freestanding Hf0.5Zr0.5O2 membrane with (011) faces and 8 cation layers, derived from the polar oIII polymorph (Pca2_1), polar axis along c, alternating Hf and Zr planes, 1 H2O adsorbed per 37 Å² surface cell on each side by one-shot HSE06 on r²SCAN+rVV10 orbitals and geometries (remark: the same calculation in r2SCAN+rVV10 missed its lab check; includes the effect of the field from its faces' net charge; the bare film is only metastable; it may have no barrier to the lower form; only metastable) -> E_ads per H2O on the clean slab (negative if exothermic) -1.802 eV
a free-standing (101) film of 8 cation layers cut from polar orthorhombic (Pca21) ZrO2, polar axis c, with 1 × (NH2⁻ added on the positive face and H⁺ added on the negative face) per 37 Å² cell by one-shot HSE06 on r²SCAN+rVV10 orbitals and geometries (remark: not checked against measurements; the bare film is only metastable) -> E_ads per charge pair put on the faces of the bare film by taking up NH3 (negative if favourable) -2.208 eV
T-phase (P42/nmc) HfO2 (112) film with 8 layers of metal ions and vacuum on both sides, Miller indices referred to a 3.6 × 3.6 × 5.2 Å cell, 3 NH3 adsorbed per 36 Å² surface cell on each side by LDA on r²SCAN+rVV10 geometries (remark: not checked against measurements; the film left that phase as it relaxed, and what it became depends on the search; the bare film is only metastable) -> E_ads per NH3 on the clean slab (negative if exothermic) -1.652 eV